Simulation summary

DFT-r2SCAN run on Pd-Ag-Zn compound PdAg6Zn10 in P-31m, No. 162 finished: resistivity × MFP, worst axis = 16.6 ×10⁻¹⁶ Ω m²
DFT-HSE06 run on C10H7N3 in P-1, No. 2 finished: computed bandgap energy = 3.47 eV
r2SCAN+rVV10 run on C6H8GdNO9S in P-1, No. 2 finished: energy above the convex hull = 99 meV per atom, crystal binding energy relative to isolated atoms = 5.06 eV atom⁻¹, theoretical density = 2.57 g cm⁻³
DFT-HSE06 run on SnVSbO6 in P-31c, No. 163 finished: computed direct band gap = 1.99 eV, computed fundamental gap including spin–orbit effects = 2.00 eV
DFT-r2SCAN run on Rb2USb3O12 in R-3m, No. 166 finished: Sb 5s electron count per atom (filled states) = 0.7, E_F-referenced center of mass of the occupied Sb 5s partial DOS = -7.95 eV, Sb 5p electron count per atom (filled states) = 1.0, E_F-referenced center of mass of the occupied Sb 5p partial DOS = -4.51 eV, O 2p electron count per atom (filled states) = 4.9, E_F-referenced center of mass of the occupied O 2p partial DOS = -2.10 eV
DFT-r2SCAN run on Ru-Pt compound Ru2Pt in I4/mmm, No. 139 finished: Fermi-level density of states g(E_F) in the presence of SOC = 0.82 per eV per atom, E_coh (SOC) = 5.80 eV atom⁻¹
DFT-r2SCAN run on Ba-Y-Au compound BaY4Au5 in P4/mmm, No. 123 finished: Ba 5p electron count per atom (filled states) = 6.0, E_F-referenced center of mass of the occupied Ba 5p partial DOS = -14.19 eV, Y 4d electron count per atom (filled states) = 2.2, E_F-referenced center of mass of the occupied Y 4d partial DOS = -2.62 eV, Au 5d electron count per atom (filled states) = 9.6, E_F-referenced center of mass of the occupied Au 5d partial DOS = -4.95 eV
r2SCAN+rVV10 run on Rh-Ir-Bi compound RhIrBi6 in C2/m, No. 12 finished: density of states at the Fermi level = 0.047 per eV per atom
DFT-HSE06 run on KTlBr2 (potassium thallium bromide) in P4/mmm, No. 123 finished: computed bandgap energy = 3.06 eV
DFT-r2SCAN run on Nb4AgGaC2 in P-6m2 finished: average interband dielectric loss factor ε″ over the 800–2500 nm band = 43
DFT-r2SCAN run on Y2RhSi2 (yttrium rhodium silicide) in C2/m, No. 12 finished: Curie transition temperature = 163 K, mean-field ordering temperature = 254 K, asymptotic Curie temperature = 254 K, total magnon bandwidth W_mag = 331 meV
DFT-r2SCAN run on LaCuAl6 in P4/mmm finished: modulus of elasticity in shear = 47.7 GPa, Young modulus = 120 GPa, Poisson's ratio = 0.26, theoretical density = 3.94 g cm⁻³, bulk modulus of elasticity = 80.9 GPa, elastic anisotropy index Aᵁ = 0.32
DFT-r2SCAN run on Mn-Pd-Au compound MnPd7Au4 in P-1, No. 2 finished: Mn 3d projected DOS at the Fermi level (states/eV per Mn atom) = 0.067, Pd 4d projected DOS at the Fermi level (states/eV per Pd atom) = 0.59, Au 5d projected DOS at the Fermi level (states/eV per Au atom) = 0.13
DFT-r2SCAN run on Ti2VNiIr2Al2 in P-4m2 finished: mean atomic volume = 14.0 Å^3/atom
DFT-r2SCAN run on NbVW2 in Immm finished: Nb 4d projected DOS at the Fermi level (states/eV per Nb atom) = 0.65, V 3d projected DOS at the Fermi level (states/eV per V atom) = 1.13, W 5d projected DOS at the Fermi level (states/eV per W atom) = 0.44
r2SCAN+rVV10 run on Hg3AsSe4Br in P6_3mc, No. 186 finished: hole eff. mass (ab plane) = 6.9 m_e, effective hole mass along the crystallographic c axis = 0.66 m_e
DFT-r2SCAN run on Nb4Ga2CN in P-3m1, No. 164 finished: mean Bader basin volume V_Bader of Nb = 13.9 Å3, mean Bader basin volume V_Bader of Ga = 18.2 Å3, mean Bader basin volume V_Bader of C = 10.6 Å3, mean Bader basin volume V_Bader of N = 10.3 Å3
r2SCAN+rVV10 shifted to the HSE06 gap run on C13H10ClFO3S2 in P-1, No. 2 finished: optical absorption edge at 1 μm⁻¹ (direct transitions only) = 3.47 eV, computed absorption onset energy minus bandgap = 0.10 eV, optical absorption edge at 10 μm⁻¹ (direct transitions only) = 3.65 eV, α_dir(589 nm) = 0.00 per μm, theoretical maximum power conversion efficiency of a 0.5 μm thick solar cell from direct absorption = 1.3 %
DFT-r2SCAN run on orthorhombic dicobalt phosphide finished: mean Bader basin volume V_Bader of Co = 9.7 Å3, mean Bader basin volume V_Bader of P = 12.5 Å3
DFT-r2SCAN run on Ce2Ir4GeSi3 in P-4m2, No. 115 finished: resistivity × MFP, worst axis = 139 ×10⁻¹⁶ Ω m²
r2SCAN+rVV10 run on RbAcSnS4 (rubidium actinium tin sulfide) in P2_1/m, No. 11 (remark: elastically unstable) finished: elastic constant C44 = 7.1 GPa, elastic constant C55 = 13.8 GPa, elastic constant C66 = -8.8 GPa, elastic constant C15 = -9.2 GPa, elastic constant C25 = 0.2 GPa, elastic constant C35 = 0.1 GPa
DFT-r2SCAN run on Sr-Pd-Zn compound SrPdZn3 in Cmcm, No. 63 finished: unscreened free-electron (Drude) plasma energy = 5.11 eV, lowest principal unscreened plasma frequency = 4.39 eV, energy of the lowest plasmon mode = 10.82 eV, −ε_1/ε_2 at 633 nm = 1.2, solar-weighted absorptance of an optically thick sample = 25 %, T_lum (film thickness 10 nm) = 31 %
DFT-r2SCAN run on PdIrVO6 (palladium iridium vanadium oxide) in P-31c, No. 163 finished: hole eff. mass (ab plane) = 2.1 m_e, effective hole mass along the crystallographic c axis = 1.8 m_e
DFT-r2SCAN run on Ta-Co-Ni compound Ta4CoNi in P4/mcc, No. 124 finished: ratio of absorption cross-section to particle volume for a small sphere suspended in water at wavelengths of 400 to 700 nm = 12 μm²/μm³, ratio of absorption cross-section to particle volume for a small sphere suspended in water at wavelengths of 700 to 1350 nm = 3.7 μm²/μm³